{"compound": "amorphous In-Ga-Zn-O (In:Ga:Zn = 2:1:1)", "system": "Ga atom (bonded to 4 O and 1 H; to 4 O without the defect; 1.71 Å from the defect) at an O vacancy holding one H (charge -1; as H on metal; the missing O was bonded to 2 Ga and 1 Zn; nearest metals Ga at 1.7 Å, Ga at 1.9 Å, Zn at 2.4 Å, Ga at 2.6 Å and Ga at 3.7 Å)", "method": "LAK on r²SCAN geometries", "remark": "such values missed their lab check; a learned potential made the glass; the structure isn't a minimum in HSE06; metals trap two of the electrons, and in HSE06 such forms are almost never as stable as charge +1", "⁷¹Ga quadrupole coupling C_Q (eQV_zz/h) [MHz]": -11.1}
{"compound": "amorphous SiO₂ film surface with an areal OH density of 4.1/nm²", "system": "reaction [C2H3O2]* + AlMe3 → Me* + [C2H3O2]AlMe2 (AlMe3 = trimethylaluminium) at a full inhibitor layer of acetic acid (bound by AcOH + OH* → C2H3O2* + H2O; 3.4 per nm²), less one molecule per cell,, lateral cell area: 1.45 nm²", "method": "rev-vdW-DF2//r²SCAN+rVV10", "remark": "not checked against measurements; one patch of a glass that a learned potential made; the slab has a lower form", "final-state energy with products adsorbed, relative to reactants at infinite separation [eV]": -1.51, "overall reaction energy, separated reactants to separated products [eV]": -1.09}
{"compound": "gaseous GaMe(OMe)", "system": "name: methoxo(methyl)gallium", "method": "ωB97M-V//ωB97X-D3(BJ)", "Ga 4s contribution to the hole orbital after ionisation without geometry relaxation [%]": 30, "Ga 4p contribution to the hole orbital after ionisation without geometry relaxation [%]": 28, "C 2p contribution to the hole orbital after ionisation without geometry relaxation [%]": 16, "O 2p contribution to the hole orbital after ionisation without geometry relaxation [%]": 12, "fraction of the orbital vacated by vertical ionization not spanned by the occupied free-atom shells [%]": 7, "RMS radius of the orbital vacated by vertical ionization [angstrom]": 1.8}
{"compound": "wurtzite AlN with Mg on 16.7% of the cation sites and Ta on 8.33% of the cation sites", "system": "(0001) film at -3% biaxial strain, one quasi-random Al36Mg8Ta4N48 cell, uniform polarization reversal through the layered hexagonal structure", "method": "r²SCAN+rVV10", "mean anion travel with respect to the cation sublattice [angstrom]": 1.288, "effective anion charge averaged over the switching path [e]": -2.92}
{"compound": "Cd-doped rocksalt ZnO with 4.17% of the cation sites substituted", "system": "fully relaxed, single Zn₄₆Cd₂O₄₈ SQS", "method": "HSE06 on r²SCAN+rVV10 geometries", "remark": "the same calculation in r2SCAN+rVV10 missed its lab check", "total energy difference with respect to the wurtzite phase [meV per formula unit]": 261.9}
{"compound": "anatase TiO₂", "space_group": "No. 141", "system": "point defect Mg_{Ti}", "method": "r²SCAN", "no. of unpaired electrons for defect charge +2": 0.0, "no. of unpaired electrons for defect charge +1": 1, "no. of unpaired electrons for defect charge 0": 0.0, "no. of unpaired electrons for defect charge -2": 0.0}
{"compound": "MoCl5 adsorbed on bare InP(110)", "system": "coverage 0.68 per nm², intact", "method": "r²SCAN+rVV10", "remark": "partly dissociated, with a bond stretched by over 18%", "net Bader charge of the adsorbate [e]": -1.08, "ΔE_vac on adsorption [eV]": 0.75, "absolute net spin population of the adsorbate from Hirshfeld analysis [Bohr magnetons]": 2.00}
{"compound": "neutral Cd atom interacting with a neutral Cs atom in vacuum", "system": "lowest-lying state found, measured from the free-atom dissociation limit", "method": "scalar-relativistic r²SCAN", "remark": "not checked against measurements", "interatomic potential at 1.4 Å [eV]": 58.62, "interatomic potential at 1.5 Å [eV]": 40.93, "interatomic potential at 1.6 Å [eV]": 28.95, "interatomic potential at 1.8 Å [eV]": 14.99, "interatomic potential at 2 Å [eV]": 8.114, "interatomic potential at 2.2 Å [eV]": 4.562}
{"compound": "gaseous Nb(OEt)5", "system": "name: pentaethoxoniobium", "method": "binary-encounter-Bethe (BEB) theory on Hartree-Fock orbitals with an ωB97M-V threshold", "remark": "not checked against measurements; Hartree-Fock's electronic state may differ from DFT's", "σ_max (total electron-impact ionization) [Å²]": 38.1, "electron energy at the peak of the ionisation cross section [eV]": 83}
{"compound": "SiHCl₃ on clean Mo(110)", "system": "adsorbed without dissociation, 0.89/nm²", "method": "vdW-DF2", "remark": "the same calculation in r2SCAN+rVV10 missed its lab check; at best metastable, as a reacted form is lower in r2SCAN+rVV10", "adsorbate binding energy E_b (more negative = stronger binding) [eV]": -0.37}
{"compound": "elementary step CH₂CCHCCH₂* → CH₂CCH* + CH₂C* on Al₃Sc(111) with mixed Al/Sc termination", "method": "rev-vdW-DF2", "C–C distance at the transition state (breaking bond) [angstrom]": 2.13, "abs(ν_imag) at the TS, rigid slab [cm⁻¹]": 249, "net atomic Bader charges summed over the adsorbate in the transition state [e]": -3.23, "zero-point vibrational energy correction to the forward reaction barrier [eV]": -0.10}
{"compound": "the reaction 2 Rh(CH2CHCH2)(CO)2(g) + 9 AlH(CH3)2(g) → Rh2Al9(s) + 3 C2H2(g) + 4 CO(g) + 2 H2(g) + 9 CH3(g) + 9 CH4(g)", "method": "optB88-vdW//rev-vdW-DF2", "remark": "this method missed its lab check, putting depositions too far uphill", "ΔE_el for the reaction [eV]": 10.39, "reaction Gibbs energy at 200 °C with all gaseous species at partial pressures of 1 bar [eV]": 1.57, "reaction Gibbs energy at 300 °C with all gaseous species at partial pressures of 1 bar [eV]": -0.15, "reaction Gibbs energy at 400 °C with all gaseous species at partial pressures of 1 bar [eV]": -1.83}